DFT results

## KTlCl2 (P4/mmm), neutral Tl vacancy, 32-atom cell, from the pure elements
DFT (r2SCAN) results
formation energy: 2.36 eV

## NbYSi (P4/nmm, #129), (001) slab, slab thickness = 15.4 Å
DFT-PBEsol results
density of states within about 0.2 eV of the Fermi level: 0.832 states/eV per atom